DFT results

Crystal & Symmetry & System & Method & Remark & Result \\
\hline
amorphous SiO2 with 4.1 OH per nm² & - & reaction O-H* + O-Nb(NtBu)(NEt2)2* → (O)2Nb(NtBu)(NEt2)* + HNEt2 (later ligand exchange; following O-H* + Nb(NtBu)(NEt2)3 → O-Nb(NtBu)(NEt2)2* + HNEt2; the grafted Nb is bonded to one O of the surface), 1.45 nm² cell & rev-vdW-DF2//r²SCAN+rVV10 & r2SCAN+rVV10 missed its lab check on barriers; may be largely strain; one patch of a glass that a learned potential made & activation barrier (from the start of the path) 0.28 eV; reverse barrier (from the adsorbed products) 0.58 eV; overall barrier (largest rise from any state to a later one, desorption included) 0.56 eV \\
cubic diamond (C) & - & substitutional gold, net magnetization 3 μB (q = 0), 2 μB (q = -1) & hybrid DFT (HSE06) & such values missed their lab check & relaxation energy (charge 0, from the geometry of charge -1) 0.20 eV; Huang Rhys factor (charge 0, from the geometry of charge -1) 6.6; effective phonon energy (charge 0, along the 0/-1 configuration coordinate) 30 meV; relaxation energy (charge -1, from the geometry of charge 0) 0.16 eV; Huang Rhys factor (charge -1, from the geometry of charge 0) 5.9; effective phonon energy (charge -1, along the 0/-1 configuration coordinate) 28 meV \\
amorphous Ta2O5 & - & reaction Ta-O + HBr → Ta-Br + H-O of one molecule with one Ta-O bond, at one 1.9 Å bond picked for a low transition state and for a low product, with the attacked Ta bonded to 5 O, and the leaving O to 2 Ta at an angle of 147° to the bond & rev-vdW-DF2 on r²SCAN+rVV10 geometries & barely checked against measurements; a learned potential made the glass; probably about 0.2 eV too low, to judge by coupled cluster on molecules; the search is unsure in glasses with a metal; the attacked bond doesn't fully break & transition-state energy (relative to the free gas and the empty glass) 0.74 eV; activation barrier (from the molecule's lowest state beside the bond) 0.23 eV \\
AlOs & Pm$\bar{3}$m & suspended (111)-oriented film, 1.12 nm in thickness,, atomic layers: 13, termination: Al on both faces & DFT (r2SCAN) & not checked against measurements & excess energy over the bulk crystal (0 K, surplus atoms referred to Al metal) 0.331 eV/atom; excess energy per nominal surface area (0 K, surplus atoms referred to Al metal) 2.21 J/m² \\
amorphous indium gallium zinc oxide with an atomic ratio of In:Ga:Zn = 1:3:6 & - & Zn atom (bonded to 4 O at 1.93 to 2.09 Å), non-defective cell, melt-quench realization 5 & LAK on r²SCAN geometries & such values missed their lab check; a learned potential made the glass & quadrupole coupling C_Q of ⁶⁷Zn 14.0 MHz \\
MoCl4 adsorbed on Mo(110) precovered with 10.7 CO per nm² & - & 1.12 nm² cell & rev-vdW-DF2 & this method missed its lab check on clean surfaces; it may split as it lands; a ligand has nearly left the adsorbed molecule & adsorption energy (negative if bound) -1.24 eV \\
Ge(110) with top-site H termination (one H per top Ge atom) and 2.2 Cl per nm² substituted for H & - & removal of one surface atom as GeCl(g), A = 1.36 nm² per surface cell & r²SCAN+rVV10 & not checked against measurements; an upper bound & removal energy (at the easiest site found, with any ligands taken from the surface) 4.61 eV \\
breaking by OH⁻ in the presence of N(CH$_{3}$)$_{4}$⁺, in water, of the Si-Si bond of an edge SiH$_{2}$-Si on a ten-atom silicon cage capped with H (a (100)-face cluster model of silicon) & - & reactants plus 3 explicit H2O, preformed etchant complex conc. 1 M, associative mechanism & PBE0-D3(BJ)/SMD//B3LYP-D4 & this method missed its lab check & Gibbs energy barrier at 25 °C (largest rise from the reactants or any minimum reached first) 45.0 kJ/mol; log10 of the Eyring rate per bond in s⁻¹ (25 °C, 1 mol/L of preassociated etchant) 4.9 \\